aqueous conversion of [Co(C6H5O3)(H2O)4]⁺ (octahedral, quartet, ligand bound by 1 carbonyl O and 1 phenolic O) to [Co(C6H5O3)(H2O)3]⁺ (trigonal bipyramidal, quartet, ligand bound by 1 carbonyl O and 1 phenolic O), balanced by liquid water; ligand, in any protonation state: maltolate by ωB97M-V/SMD//B3LYP-D4 with no outer waters (remark: not checked against measurements) => ΔG⦵ at 25 °C 11.5 kJ mol⁻¹
nickel disilicide [Fm-3m, no. 225], nickel vacancy by RPBE (remark: the same calculation in r2SCAN missed its lab check on diffusion in compounds) => E_mig 1.87 eV
gaseous cyclo[CHCHCHCHCHCHCHCH], 10 Pa mixed with 100 Pa of N2 by unimolecular rate theory on ωB97M(2)//PBE0-D3(BJ) (remark: the same calculation in ωB97M-V missed its lab check on main-group rates; faster routes may be missing) => log10 of an upper bound on the summed rates of all one-step unimolecular decomposition channels in s⁻¹ at 100 °C -40.1, log10 of an upper bound on the summed rates of all one-step unimolecular decomposition channels in s⁻¹ at 200 °C -27.9, log10 of an upper bound on the summed rates of all one-step unimolecular decomposition channels in s⁻¹ at 300 °C -19.9, log10 of an upper bound on the summed rates of all one-step unimolecular decomposition channels in s⁻¹ at 400 °C -14.3
N2O adsorbed on bare bixbyite In2O3(111), coverage 0.56 per nm², intact by ωB97M-V//r2SCAN+rVV10 => adsorption energy, negative when adsorption is favourable -0.54 eV
bulk crystalline chromium acetylacetonate [Cr(acac)3], molecular solid crystallizing in P21/c, primitive cell containing 4 formula units by rev-vdW-DF2 => ρ 1.452 g/cm3, lattice constant along the unique axis 7.392 Å
two-atom system of uncharged N and Cl in free space, ΔE = E_pair − ΣE_atom, lowest electronic state identified by scalar-relativistic PBE0 (remark: not checked against measurements) => interaction potential at an internuclear distance of 0.1 Å 8946.3 eV, interaction potential at an internuclear distance of 0.125 Å 6291.0 eV, interaction potential at an internuclear distance of 0.15 Å 4659.2 eV, interaction potential at an internuclear distance of 0.2 Å 2802.2 eV, interaction potential at an internuclear distance of 0.25 Å 1791.8 eV, interaction potential at an internuclear distance of 0.3 Å 1190.4 eV
clean molybdenum (110) surface, reaction RuCpEt(CO)2 → Ru(C5H5)Et(CO)* + CO* (RuCpEt(CO)2 = dicarbonyl(cyclopentadienyl)(ethyl)ruthenium), surface cell area 1.12 nm² by r2SCAN+rVV10 (remark: this method missed its lab check on barriers) => activation energy from the adsorbed state 0.14 eV, ETS relative to the separated reactants -4.16 eV
polar orthorhombic Hf0.5Zr0.5O2 (space group 29) with cation-site La at 6.25% and compensating O vacancies on 1.56% of the O sublattice, ε_biax = 0%, (111) film, one Hf15Zr15La2O63 SQS, monodomain, axes: 1 long, 3 along P (P = 0 in fluorite) by r2SCAN+rVV10 (remark: not checked against measurements) => stiffness matrix element C11 357 GPa, stiffness matrix element C22 364 GPa, stiffness matrix element C33 365 GPa, stiffness matrix element C23 124 GPa, stiffness matrix element C13 111 GPa, stiffness matrix element C12 139 GPa
free-standing (001) slab of polar orthorhombic (Pca21) ZrO2 with 2 cation layers, polar axis along c, 2 H2O adsorbed on each surface and 1 H⁺ transferred from the positive to the negative surface per 27 Å² cell by one-shot HSE06 on r2SCAN+rVV10 orbitals and geometries (remark: not checked against measurements; sensitive to the arrangement of H; the k-mesh can miss a band edge) => electron affinity from the bulk CBM at the positive polar surface 1.37 eV, electron affinity E_vac − EC (bulk EC, surface with negative bound polarization charge) 1.00 eV
rearranged form of amorphous HfO2 with F, after replacing 0.8 O per nm² by 2 F each, reaction O(surface) + F2(g) → 2 F(surface) + 1/2 O2(g), 1.20 nm² cell by RPBE//r2SCAN+rVV10 (remark: not checked against measurements; one patch of a glass that a learned potential made) => average reaction energy from zero to this coverage -3.71 eV
unimolecular decomposition of RhCl(PF3)(g) to Rh(PF3)(g) and Cl(g) by B2GP-PLYP-D3(BJ)//ωB97X-D3(BJ) (remark: not checked against measurements; a ground state's spin is unsure) => bond dissociation energy D_0 3.01 eV
diamond-cubic germanium [Fd-3m, no. 227], hydrogen–indium defect pair (H(i)–In(Ge)), at the measured lattice, charge 0, Cs symmetry, local vibrational mode: the highest of 3, mainly a stretch of Ge-H by r²SCAN (remark: the cell may be too small; rough, as the stretch pulls hard on its neighbours) => harm. freq. 2071 cm⁻¹, harmonic wavenumber for a supercell of 64 lattice sites with single-k-point sampling 2053 cm⁻¹, harmonic LVM frequency ω after D-for-H substitution at the defect 1470 cm⁻¹
diamond cubic elemental silicon, oxygen at a substitutional site, charge +1, C2v symmetry, local vibrational mode: the highest of 2, an asymmetric Si-O-Si stretch by r²SCAN => harm. freq. 798 cm⁻¹, harmonic wavenumber for a supercell of 64 lattice sites with single-k-point sampling 778 cm⁻¹, ω_harm (¹⁶O→¹⁸O at defect O) 763 cm⁻¹
tantalum(IV) carbide [Fm-3m, no. 225], silicon diffusing by the vacancy mechanism, C-site substitutional–vacancy pair, vacancy also on the C site by RPBE on r2SCAN geometries (remark: not checked against measurements) => solute–vacancy binding energy (positive = attractive) 0.12 eV
NH2-covered Ru/Si-terminated RuSi(110) in the CsCl structure, supercell area of 0.97 nm² by optB88-vdW//rev-vdW-DF2 (remark: not checked against measurements) => integral formation energy per adsorbate at 14.4 nm⁻², NH3(g)/H2(g) references 0.25 eV
CH2CCCHCH2CHC adsorbed on the Ir (111) facet by optB88-vdW//rev-vdW-DF2 (remark: the same calculation in rev-vdW-DF2 missed its lab check) => ΔEf [CH4(g)/H2(g) reference] 6.26 eV
the aqueous cleavage of the Si-O bond of Si(NH2)3-OSiH3 (a cluster model of silicon oxynitride) by H3PO4, 3 further explicit waters, etchant at 1 mol/L, associative path by ωB97M-V/C-PCM//B3LYP-D4 (remark: this method missed its lab check; probably overstates the barrier, as another protonated group would leave first) => Gibbs free energy barrier at 25 °C (largest rise from the reactants or any preceding minimum, including off-path minima) 109.2 kJ mol⁻¹, log10(k_Eyring/s⁻¹) per bond at 25 °C with 1 mol/L etchant -6.3
CH3CNC(CH3)NC(CH2)CH2 on Ni-terminated δ-Ni2Si(100), indexed with b < a < c by rev-vdW-DF2 => minimum bond length from adsorbed-species carbon to surface nickel 1.85 Å, minimum bond length from adsorbed-species nitrogen to surface nickel 1.92 Å, minimum bond length from adsorbed-species nitrogen to surface silicon 1.90 Å, maximum C-C bond length within the adsorbate 1.50 Å, longest C–N bond in the adsorbed species 1.44 Å
LiAg2Ge [Fm-3m, no. 225], DFT-r2SCAN optimised crystal structure by r2SCAN + Boltzmann transport with a constant mean free path (remark: this method missed its lab check) => Hall carrier density at 295 K from the absolute value of the average Hall coefficient 3.00 ×10²² cm⁻³, Hall mobility per nm of mean free path at 295 K 1.77 cm² V⁻¹ s⁻¹
the reaction CH3NCH2* → CH3NCH* + H* on N/Ti-terminated TiN(100) by harmonic transition-state theory on optB88-vdW//rev-vdW-DF2 (remark: the same calculation in rev-vdW-DF2 missed its lab check on barriers) => log10 of the forward rate coefficient in s⁻¹ at 200 °C 0.4, log10 of the forward rate coefficient in s⁻¹ at 300 °C 2.4, log10 of the forward rate coefficient in s⁻¹ at 400 °C 3.8, 300 °C reverse rate constant per site at unit coverages, log10(k/s⁻¹) 6.8, log10 of the reaction probability per incident gas molecule at 300 °C -5.0
monoclinic (P21/c) HfO2 with Zr on 25% of cation sites, the dopants filling adjacent cation planes in turn, normal to the polar phase's b axis, Hf24Zr8O64 cell at its equilibrium lattice parameters by r2SCAN+rVV10 (remark: not checked against measurements) => one third of the trace of the optical dielectric tensor 4.66
Pt(CH3)(CO)/PtSi(011), Si-terminated, axes b < a < c by rev-vdW-DF2 (remark: a pose with a barely broken bond is lower; some starts fell apart, so it may be short-lived) => q_Bader(ads) -0.45 e, ΔΦ (after minus before adsorption) at one adsorbate per 1.58 nm² -0.10 eV, highest harmonic wavenumber of the adsorbate 3063 cm⁻¹
NaCu4S4 [P-3m1, no. 164], DFT-r2SCAN optimised crystal structure by HSE06 + Boltzmann transport with a constant mean free path (remark: not checked against measurements) => orbital magnetoresistance with the field perpendicular to the current (three-axis average, field × mean free path = 100 T nm) 0.99 %, orbital magnetoresistance with the field perpendicular to the current (three-axis average, field × mean free path = 1000 T nm) 44 %, longitudinal orbital magnetoresistance Δρ/ρ at Bℓ = 100 T nm, averaged over three axes 1.5 %, longitudinal orbital magnetoresistance Δρ/ρ at Bℓ = 1000 T nm, averaged over three axes 32 %
the gas-phase dissociative ionization e⁻ + MoCl(PMe3) → MoCl + PMe3⁺ + 2 e⁻ by B2GP-PLYP-D3(BJ)//ωB97X-D3(BJ) (remark: not checked against measurements) => thermodynamic energy threshold E_thr at 0 K 9.47 eV
trivalent Si center back-bonded to two Si atoms and one O atom near the interface of Si(001)/SiO2/HfO2, 0.5 Å into the Si from interface 4, the lower (001) face of Si against SiO2, total charge 0, reaction: Si-H + NH3 → Si-NH2 + H2 by r2SCAN + harmonic transition-state theory (remark: one path at one site in one model; only H's modes are counted; no tunnelling; not checked against measurements) => hydrogen/deuterium rate ratio of the forward reaction at 125 °C 5.4, hydrogen/deuterium rate ratio of the forward reaction at 400 °C 2.8
five-coordinate site of GaF3(01-12), reaction GaCl3* → Ga vacancy + GaCl3(g) at a top Ga atom (originally bonded to 5 F), 2.01 nm² supercell by r2SCAN+rVV10 (remark: not checked against measurements; a state may be metastable) => energy change on desorption of the etch product 2.68 eV
gas-phase dissociative electron attachment e⁻ + GaEt2 → GaEt + C2H5⁻ by CCSD(T)//ωB97X-D3(BJ) (remark: not checked against measurements) => thermodynamic energy threshold E_thr at 0 K 1.45 eV
alpha-quartz silicon(IV) oxide, nitrogen–aluminum defect pair (N(O)–Al(Si)), charge +1, spin 1/2, about C1 symmetry, nucleus: Si with 4 O at 1.58 to 1.73 Å, 2.84 Å from the atom with the most spin by HSE => Voronoi spin population of the atom 0.004 electrons, PAW-sphere s spin population of the atom -0.001 electrons, p contribution to the site's PAW-sphere spin magnetisation -0.002 electrons, Nd↑ − Nd↓ in the atom's PAW sphere 0.002 electrons
dissociative electron capture by gaseous HCOCl to give HCO + Cl⁻ by r2SCAN-D4//ωB97X-D3(BJ) (remark: not checked against measurements) => thermodynamic energy threshold E_thr at 0 K 0.01 eV
tetragonal rutile tin(IV) oxide, gold-for-tin substitution, charge +1, atom: O with 1 Au at 2.02 Å and 2 Sn at 2.09 to 2.11 Å, 2.0 Å from the defect by r²SCAN => ground-state Bader charge of O -1.05 e, shift in the QTAIM atomic charge of O from its value in the defect-free crystal 0.24 e
gaseous SbMe2(SMe), name: (methanethiolato)dimethylantimony by ωB97M-V//ωB97X-D3(BJ) => cation relaxation energy (E_relaxed − E_neutral geometry) -0.52 eV
the gas-phase dissociation Cu(OH)(Me-amd) → Cu(OH) + Me-amd, Me-amd: N,N'-dimethylacetamidinato by B2GP-PLYP-D3(BJ)//ωB97X-D3(BJ) (remark: not checked against measurements) => bond dissociation energy D_0 2.24 eV